First-principles data

| compound | space group | system | functional | remark | result |
|---|---|---|---|---|---|
| tetragonal BaPb$_3$S$_4$ (barium lead sulfide) | P4/mmm, #123 | - | r2SCAN meta-GGA | without LO-TO splitting | highest-frequency Γ mode without LO–TO splitting 236 cm-1 |
| trigonal Ir-Ni-Co-Al compound IrNi$_3$Co$_6$Al$_2$ | P3m1, #156 | - | HSE06 hybrid DFT | - | calculated E$_g$ 0.0 eV |
| Ca2Pt2GaSn3 | Cm | at 1.5 GPa | r²SCAN+SOC | - | calculated E$_g$ 0.0 eV |
| Li2RaPbSe4 | I-42m | - | HSE06 hybrid DFT | - | calculated lowest direct bandgap 1.712 eV; harmonic mean of the directional hole effective masses 0.790 m_e |